Within DFT (r2SCAN), Na3Pt4Ge4 (space group I-43m) is found to have a volume of 20.2 Å^3/atom.
AgInGeS4 (space group I-4) was studied in r²SCAN+rVV10, where its volume equals 23.0 Å^3/atom.